We ran PBE on hafnium zirconium oxide (HfZr₃O₈) (#25) (+1% biaxial strain in the (010) plane) and found that its a is 3.653 Å, its b-axis lattice constant is 7.176 Å, its length of lattice vector c is 5.331 Å, its crystal density is 6.893 g/cm³, its mean distance to the closest neighbouring atom is 2.070 Å and its distance from hafnium to the closest atom in its first coordination shell is 2.062 Å. When h-BN (+0.5% biaxial strain in the (0001) plane) is calculated with r2SCAN+rVV10, the a is 2.514 Å, the length of lattice vector c is 6.538 Å, the crystal density is 2.303 g/cm³, the mean distance to the closest neighbouring atom is 1.451 Å, the distance from boron to the closest atom in its first coordination shell is 1.451 Å and the longest B–neighbour distance in the first coordination sphere is 1.451 Å. In experiments on unstrained BN (h-BN, P63/mmc), the density is 2.27 g/cm³. In experiments on unstrained BN (hexagonal, graphite-like (B12), P63/mmc), a = 2.51, c = 6.69 Å.